GGA-PBEsol run on In3GaAl2As6 [Cm] finished: computed band gap = 0.34 eV
r²SCAN run on Ti2TaGe6 [C222], (001) surface, 13.5 Å film finished: computed band gap = 0.00 eV
r2SCAN+D3(BJ) run on AsPTe₃ [C2/m] finished: computed band gap = 0.18 eV
HISS run on Mn₄GaGe [Cmcm] finished: computed band gap = 0.00 eV
MS0 run on NiF₃ [R-3] (remark: doubtful: the result may owe much to the strain of another method's geometry) finished: computed band gap = 0.23 eV
r2SCAN+SOC run on HfZr2Ga2 [P4/mbm], (100) surface, 7.2 Å film finished: computed band gap = 0.00 eV
HSE06+D3(BJ) run on Ta₂AgF₁₂ [P-1], two-dimensional structure, number of layers: 1 finished: computed band gap = 0.00 eV
GGA-PBEsol run on RbK₂NbO₄ [I-42m], (100) facet, 5.9 Å thick film finished: computed band gap = 3.28 eV
HSE run on TlCu3S2 [C2/m], (110) surface, 10.9 Å film finished: computed band gap = 1.47 eV
GGA-PBEsol run on RbNa₂TaSe₄ [I-42m] finished: computed band gap = 1.97 eV
HSEsol run on Ba₂Sr₈Mg [C2/m] finished: computed band gap = 0.00 eV
vdW-DF3-opt2 run on PbCd₄Te₅ [Imm2], (100) facet, 4.6 Å thick film finished: computed band gap = 1.91 eV
HSE run on Ca₂PdO₃ [Immm] finished: computed band gap = 1.98 eV
HSE run on CaBi2F8, (100) film, about 8 Å thick (on the ordered crystal's own axes), with H for the outermost F finished: computed band gap = 3.92 eV
r2SCAN+D3(BJ) run on YInSe₃ [R3m], two-dimensional structure, number of layers: 1 finished: computed band gap = 0.78 eV
r²SCAN run on RhCo [P4mm], (110) facet, 7.4 Å thick film finished: computed band gap = 0.00 eV
GGA-PBEsol run on HfZn₃Al₂Ga [C2/m] finished: computed band gap = 0.00 eV
HSE run on CaYSe₂F [P4/nmm], (100) facet, 7.9 Å thick film finished: computed band gap = 1.83 eV
HSE06+D3(BJ) run on Ge₂S₂SeTe [Pm] finished: computed band gap = 0.00 eV
r²SCAN run on TaRu₃Co₂Al₄ [Amm2] finished: computed band gap = 0.00 eV
HSE06+D3(BJ) run on NaOsOCl₄ [C2/m] finished: computed band gap = 0.00 eV
GGA-PBEsol run on Mn3Co4Ga [I4/mmm], (100) surface, 7.9 Å film finished: computed band gap = 0.00 eV
r²SCAN run on Cd₅SSe₃Te [R3m], (11-20) facet, 6.5 Å thick film finished: computed band gap = 1.88 eV
r²SCAN run on FeSn₄ [P4/mcc], (101) facet, 6.4 Å thick film finished: computed band gap = 0.00 eV
r²SCAN run on La5Sn2Ge [Pbam], (010) surface, 6.3 Å film finished: computed band gap = 0.00 eV
HSE run on Pt6Cu5As [Immm], (001) surface, 11.8 Å film finished: computed band gap = 0.00 eV
HSE run on MnFeCoNi [P3m1], (11-20) facet, 6.1 Å thick film finished: computed band gap = 0.00 eV
HSE run on Al₈C₂S₃O₅ [P1] finished: computed band gap = 3.65 eV
r2SCAN+rVV10 run on La₂AgSi [P2₁/m], (010) facet, 8.8 Å thick film finished: computed band gap = 0.00 eV
DFT-LDA run on CrSeBr [P3m1], sheet, 1 layer finished: computed band gap = 1.00 eV
GGA-PBEsol run on CoNi₄Cu₅ [C2/m], (100) facet, 12.4 Å thick film finished: computed band gap = 0.00 eV
r²SCAN run on FeRhNi₂ [I4/mmm], (100) facet, 8.9 Å thick film finished: computed band gap = 0.00 eV